{"formula": "amorphous SiO2 with a surface OH density of 4.1 nm⁻²", "case": "band of the Si-O stretch of OH bonded to Si (mixed with the Si-O stretch of O bonded to Hf and Si; one mode per cell) at the reacting site before the step O-H* + (O)2HfCl2* → (O)3HfCl* + HCl (earlier: HfCl4 binds at O-H and loses Cl as HCl, then the grafted group loses Cl as HCl to another O-H), in-plane cell area of 1.5 nm²", "xc": "PBEsol", "remark": "not checked against measurements; one small patch, and a learned potential made the glass; rough, from few k-points", "per-cell infrared absorption intensity summed over x and y in the surface plane [km/mol]": 600}